(CH3)3CNH2* → CH3C(CH2)(CH3)NH2* + H* on Ru(0001) precovered with 1.3 hfac nm⁻², 1.59 nm² cell, hfac: hexafluoroacetylacetonate by optB88-vdW//rev-vdW-DF2 (remark: the same calculation in rev-vdW-DF2 missed its lab check on clean surfaces' barriers; the clean surface's cell may differ in width) -> transition-state energy relative to that on the clean surface, both referenced to the gas phase -0.75 eV
interstitial-type Si defect near the boundary of a SiO2 layer on Si3N4, 6.6 Å into a-Si3N4 from interface 2, q = +4: 4 N neighbours, q = -2: 1 H + 2 N + 1 Si neighbours by r2SCAN (remark: one site in one model; its rebonding leaves an atom further out short of a bond; the defect moves or rebonds away from this site; not converged with the cell's size; the same calculation in HSE06 missed its lab check) -> Hubbard U of the defect level, U_eff, with q = +2 as the middle charge state 1.50 eV, Hubbard U of the defect level, U_eff, with q = +1 as the middle charge state -0.27 eV
Pt_Zr in a-Ru50Zr50, avg. over sites by r2SCAN (remark: not checked against measurements; a learned potential made the glass; some hops end in hardly any well; only 1 site gave a value; sites were chosen for an easy hop of the host's atom) -> vacancy exchange barrier with a neighboring Zr vacancy 0.43 eV
clean monoclinic HfO2(001), ordered monolayer of the thiol C11H25NS (R-SH → RS* + H*, R = 11-aminoundecyl, H* on a surface anion), 3.79 molecules per square nanometre, with 1 in the computational cell by rev-vdW-DF2 (remark: this kind of calculation missed its lab check) -> monolayer height, measured from the uncoated surface's highest atom to the molecules' highest atom with H omitted 11.1 Å
TiSi(210) slab, Si/Ti-terminated, with Si substituted for one Ti atom 5.1 Å below the surface, axes b < c < a by BEEF-vdW on rescaled rev-vdW-DF2 geometries (remark: the same calculation in rev-vdW-DF2 missed its lab check on pure metals) -> formation energy of substitutional Si on the Ti site (referenced to the elemental solids) 3.93 eV
GaSb, interstitial Co by r2SCAN+rVV10 -> nearest-neighbor Co-Ga distance (charge state +1) 2.61 Å, nearest-neighbor Co-Ga distance (charge state 0) 2.41 Å
amorphous In-Ga-O with In:Ga = 2:1, O atom (bonded to 2 In and 2 Ga at 1.97 to 2.22 Å), quenched structure 7, no defects by LAK on r2SCAN geometries (remark: such values missed their lab check; a learned potential made the glass) -> C_Q(¹⁷O) 1.82 MHz
elementary step HCOOH* → HCOO* + H* on F-covered Rh(111) with 9.9 preadsorbed F atoms per nm², in-plane cell area 1.01 nm² by r2SCAN+rVV10//rev-vdW-DF2 (remark: the same calculation in rev-vdW-DF2 missed its lab check on clean surfaces' barriers; the barrier may be too high, as the path starts above the reactants' lowest state; the slab's lower magnetic state isn't used) -> intrinsic activation energy of the surface step, from the adsorbed reactant 1.43 eV, activation barrier for the back reaction starting from separately adsorbed products 0.96 eV